r2SCAN run on NbWCu2Rh2 (space group Imm2) finished: ρ = 12.00 g/cm³, mean nearest-neighbour (NN) spacing = 2.545 Å, lattice parameter a = 4.715 Å, b-axis lattice constant = 5.163 Å, cell length c = 6.931 Å, average Cu-site bond length (6 nearest neighbors) = 2.427 Å
r2SCAN run on orthorhombic Fe₅Pt₆Co (space group Cmmm) finished: ρ = 15.06 g/cm³, mean nearest-neighbour (NN) spacing = 2.650 Å, lattice parameter a = 3.859 Å, b-axis lattice constant = 11.61 Å, cell length c = 7.423 Å, average Co-site bond length (12 nearest neighbors) = 2.670 Å